Simulation summary

A dilute Pb impurity in Co-Ir compound CoIr8 in I4/mmm, no. 139 was studied in r2SCAN, where its enthalpy of solution of Pb equals 2.01 eV, its enthalpy of solution of Pb at saturation equals 2.01 eV and its volume change per Pb solute atom equals 8.0 Å3.